Calculated properties

When a sheet of BiSbTe3 [R3m] (2 layers) is calculated with PBE+D3(BJ) (remark: doubtful), the valence band maximum below the vacuum level is 4.85 eV.
When monoclinic Sn2Ge2Se2STe [#6] is calculated with PET-MAD-S 1.6 (machine-learned potential) (remark: doubtful: it includes the strain energy of another functional's geometry), the alloy formation enthalpy from the Pm parent compounds Sn2Ge2Se3Te and Sn2Ge2S3Te is 5.687 meV per atom.